Computed values

Ge vacancy near the Al2O3/Ge(001) interface, in Ge, 4.7 Å from interface 1 (upper Ge(001) face in contact with Al2O3), site coordinated by 4 Ge
functional: TASK
remark: one site in one model; shallow levels aren't counted
preferred charge state for a Fermi level at the Ge valence-band edge: -2 e
q(EF = EC), Ge: -3 e